r2SCAN+rVV10 predicts that Ti_5 on clean monoclinic HfO₂(-111) (most stable of the structures adsorbed flat) (remark: the flat form isn't level) has a d_min(Ti-Ti) in the cluster of 2.53 Å, a shortest distance to a surface O atom of 1.95 Å, a Bader net charge on the supported cluster (positive = electron-deficient) of 2.22 e, a net spin magnetization of the cluster by Hirshfeld partitioning of 5.2 Bohr magnetons and a cluster/support interaction energy with the isolated cluster kept at its adsorbed geometry (positive for attraction) of 10.82 eV.